monoclinic AlAsGa2Te3 (Cm, #8) was studied in MS0 (remark: doubtful), where its harmonic average of the effective mass of holes over crystal directions equals 0.320 m_e.

tetragonal AlAs2In4P3 (I-4m2, #119) was studied in PBEsol (remark: doubtful: it relaxed to a cell whose proportions differ from the given one's by over 8%), where its harmonic average of the effective mass of holes over crystal directions equals 0.111 m_e.